Computed values

r²SCAN+rVV10 gives La$_{3}$SnO [Cmmm] a formation energy per atom of -1.67 eV/atom. r²SCAN gives D03-type vanadium-gallium a m$_{e}$* of 0.36 m₀. r²SCAN gives LaY$_{3}$Al$_{2}$ [Pmc2$_{1}$] an unscreened plasma energy of the conduction electrons of 1.87 eV, a minimum Drude plasma frequency over polarization directions of 1.69 eV, a position of the lowest plasmon resonance of 12.39 eV, a plasmonic quality factor −ε$_{1}$/ε$_{2}$ at 633 nm of 0.17, a solar absorptance at zero transmittance of 42 % and a daylight transmission at 10 nm thickness of 27 %. r²SCAN gives YMg$_{11}$In [C2/m] a nearest-neighbour Mg–In distance of 2.92 angstrom, a closest Mg–Mg contact distance of 2.92 angstrom and a nearest-neighbour Y–Mg distance of 3.59 angstrom.